InCr4CoSe8 (#119), Br-for-Se substitution (next to 3 Cr and 1 In), substituted fraction x = 1/16 by r2SCAN (remark: doubtful: it includes the strain energy of another functional's geometry) => ΔE_sub 0.36 eV
Cs4RhO4 (#87), N-for-O substitution, substituted fraction x = 1/16 by SevenNet-0+D3(BJ) (machine-learned potential) (remark: not the ground state) => ΔE_sub 3.78 eV
orthorhombic SiAs2, Ga-for-Si substitution (site 1 of 2), substituted fraction x = 1/16 by r2SCAN+D4 (remark: doubtful: it includes the strain energy of another functional's geometry) => ΔE_sub 0.36 eV
orthorhombic BaGe2, Sr-for-Ba substitution (9-fold site), substituted fraction x = 1/16 by PET-OMat-S (machine-learned potential) => ΔE_sub 0.13 eV
CaAgZn4 (F-43m), Sr substituting for Ca, 1 in 4 by optPBE-vdW (remark: doubtful: it includes the strain energy of another functional's geometry) => ΔE_sub 0.25 eV
BaAgSb (#194), Ni-for-Ag substitution, substituted fraction x = 1/8 by SevenNet-l3i5 (machine-learned potential) => ΔE_sub 0.55 eV
YTaGe (#139), Nb-for-Ta substitution, substituted fraction x = 1/10 by HSE06 => ΔE_sub -0.18 eV
MgZn5SSe5 (Cm), Ga substituting for Zn (site 1 of 5), 1 in 15 by r2SCAN (remark: doubtful) => ΔE_sub 1.63 eV
SrZn2Al6 (P4/mmm), K substituting for Sr, 1 in 4 by GAM (remark: doubtful: it includes the strain energy of another functional's geometry) => ΔE_sub 1.62 eV
BaSrAgSb (#216), Ge-for-Sb substitution, substituted fraction x = 1/8 by PBEsol (remark: doubtful) => ΔE_sub 1.14 eV
C54 RuAl2, Fe-for-Ru substitution, substituted fraction x = 1/16 by vdW-DF-cx (remark: doubtful: it includes the strain energy of another functional's geometry) => ΔE_sub 1.13 eV
TaPd (P4/nmm), Y substituting for Pd, 1 in 16 by r2SCAN => ΔE_sub 2.46 eV